{"formula": "Si3H8 adsorbate on a CoSi(100) slab with Co/Si termination and 1.9 preadsorbed C5H5 per nm²", "case": "in-plane cell area 1.56 nm²", "xc": "optB88-vdW//rev-vdW-DF2", "remark": "the same calculation in rev-vdW-DF2 missed its lab check on clean surfaces; an adsorbate has partly split; an adsorbed state may be short-lived; it may split as it lands; the clean surface's cell may differ in width", "change in adsorption energy from the clean surface (positive if weaker) [eV]": 0.34}
{"formula": "Si2H6 adsorbed on Ni/Si-terminated NiSi(111) precovered with 1.9 Me-amd per nm²", "case": "1.54 nm² cell, Me-amd: N,N'-dimethylacetamidinate", "xc": "optB88-vdW//rev-vdW-DF2", "remark": "the same calculation in rev-vdW-DF2 missed its lab check on clean surfaces; an adsorbed state may be short-lived; the search may have missed a lower arrangement of the layer; the clean surface's cell may differ in width; it binds differently on the clean surface", "change in adsorption energy from the clean surface (positive if weaker) [eV]": -0.30}
{"formula": "Ru(cod)(CO)3 adsorbed on Ru(0001) precovered with 7.5 NH per nm²", "case": "1.59 nm² cell, cod: 1,5-cyclooctadiene", "xc": "optB88-vdW//rev-vdW-DF2", "remark": "the same calculation in rev-vdW-DF2 missed its lab check on clean surfaces; it may split as it lands; a ligand is bound by another atom than usual; the layer has a lower arrangement that the search missed", "change in adsorption energy from the clean surface (positive if weaker) [eV]": 0.98}
{"formula": "Ta(CH3)3Cl2 adsorbed on the N(CH3)2-precovered Si-terminated TaSi2(10-12) surface (3.9 N(CH3)2/nm²)", "case": "in-plane cell area 1.53 nm²", "xc": "r2SCAN+rVV10//rev-vdW-DF2", "remark": "the same calculation in rev-vdW-DF2 missed its lab check on clean surfaces; it binds differently on the clean surface", "change in adsorption energy from the clean surface (positive if weaker) [eV]": 0.70}
{"formula": "AlH3(N(CH3)3) adsorbed on Al/Co-terminated CoAl(110) precovered with 6.6 Cl per nm²", "case": "0.91 nm² cell", "xc": "optB88-vdW//rev-vdW-DF2", "remark": "the same calculation in rev-vdW-DF2 missed its lab check on clean surfaces; the layer rearranges into a higher form than its reference, and a lower one may exist; it may split as it lands", "change in adsorption energy from the clean surface (positive if weaker) [eV]": 0.56}
{"formula": "CH2CH2I(ads) on Ir(111) precovered with cyclopentadienyl (Cp) groups at 1.9 per nm²", "case": "in-plane cell area 1.61 nm²", "xc": "r2SCAN+rVV10//rev-vdW-DF2", "remark": "the same calculation in rev-vdW-DF2 missed its lab check on clean surfaces; the layer has a lower arrangement that the search missed; the clean surface's cell may differ in width", "change in adsorption energy from the clean surface (positive if weaker) [eV]": 0.25}
{"formula": "adsorbed Al(C2H5)3 on the mixed Al/Ni-terminated (110) surface of NiAl with an ethylcyclopentadienyl (EtCp) precoverage of 3.0 per nm²", "case": "in-plane cell area 1.64 nm²", "xc": "r2SCAN+rVV10//rev-vdW-DF2", "remark": "the same calculation in rev-vdW-DF2 missed its lab check on clean surfaces; it may split as it lands; the clean surface's cell may differ in width; it binds differently on the clean surface", "change in adsorption energy from the clean surface (positive if weaker) [eV]": 0.25}
{"formula": "SiH3CH3 adsorbed on Ni-terminated δ-Ni2Si(100) (axes b < a < c) precovered with 2.9 CH2CHCH2 per nm²", "case": "1.05 nm² cell", "xc": "rev-vdW-DF2", "remark": "this method missed its lab check on clean surfaces; the layer rearranges into a higher form than its reference, and a lower one may exist; it may split as it lands", "change in adsorption energy from the clean surface (positive if weaker) [eV]": 0.52}
{"formula": "HI adsorbed on Mo(110) already carrying 12.5 CO adsorbates per square nanometre", "case": "in-plane cell area 1.12 nm²", "xc": "optB88-vdW//rev-vdW-DF2", "remark": "the same calculation in rev-vdW-DF2 missed its lab check on clean surfaces; an adsorbed state may be short-lived; it binds differently on the clean surface", "change in adsorption energy from the clean surface (positive if weaker) [eV]": 0.68}
{"formula": "Al(C2H5)3 adsorbed on the C2H5-precovered Al-terminated Al3Ta(110) surface (5.0 C2H5/nm²)", "case": "in-plane cell area 1.4 nm²", "xc": "rev-vdW-DF2", "remark": "this method missed its lab check on clean surfaces; it may split as it lands; an adsorbed state may be short-lived; it binds differently on the clean surface", "change in adsorption energy from the clean surface (positive if weaker) [eV]": 0.85}
{"formula": "SiH2I2 adsorbed on Si-terminated tetragonal WSi2(112) precovered with 18.5 W per nm²", "case": "1.24 nm² cell", "xc": "RPBE//rev-vdW-DF2", "remark": "the same calculation in rev-vdW-DF2 missed its lab check on clean surfaces; an adsorbed state may be short-lived; it may split as it lands; the layer is metastable; it binds differently on the clean surface", "change in adsorption energy from the clean surface (positive if weaker) [eV]": -1.37}
{"formula": "SiH2I2 adsorbed on Si-terminated tetragonal MoSi2(112) precovered with 1.8 C6H6 per nm²", "case": "1.65 nm² cell", "xc": "rev-vdW-DF2", "remark": "this method missed its lab check on clean surfaces; the clean surface's cell may differ in width", "change in adsorption energy from the clean surface (positive if weaker) [eV]": -0.06}
{"formula": "COOH adsorbed on Rh(111) precovered with 2.5 Me-amd per nm²", "case": "1.57 nm² cell, Me-amd: N,N'-dimethylacetamidinate", "xc": "rev-vdW-DF2", "remark": "this method missed its lab check on clean surfaces; the clean surface's cell may differ in width", "change in adsorption energy from the clean surface (positive if weaker) [eV]": -0.28}
{"formula": "MoO2Cl2 adsorbate on the silicon-terminated (110) face of Mo3Si already covered by 8.9 additional silicon atoms per square nanometer", "case": "in-plane cell area 1.35 nm²", "xc": "r2SCAN+rVV10//rev-vdW-DF2", "remark": "the same calculation in rev-vdW-DF2 missed its lab check on clean surfaces; an adsorbed state may be short-lived; it may split as it lands", "change in adsorption energy from the clean surface (positive if weaker) [eV]": 0.20}
{"formula": "SiHI2 adsorbed on Si-terminated MnP-type RhSi(011) (axes b < a < c) precovered with 12.6 Si per nm²", "case": "1.58 nm² cell", "xc": "r2SCAN+rVV10//rev-vdW-DF2", "remark": "the same calculation in rev-vdW-DF2 missed its lab check on clean surfaces; an adsorbed state may be short-lived; the search may have missed a lower arrangement of the layer", "change in adsorption energy from the clean surface (positive if weaker) [eV]": 0.86}
{"formula": "SiH2I2 adsorbed on Si-terminated NbSi2(10-12) precovered with 16.3 F per nm²", "case": "1.53 nm² cell", "xc": "r2SCAN+rVV10//rev-vdW-DF2", "remark": "the same calculation in rev-vdW-DF2 missed its lab check on clean surfaces; the surface itself rearranges; it may split as it lands; an adsorbate has partly split; an adsorbed state may be short-lived; the layer has a lower arrangement that the search missed; may include a further rebuilding of the surface; it binds differently on the clean surface", "change in adsorption energy from the clean surface (positive if weaker) [eV]": 1.15}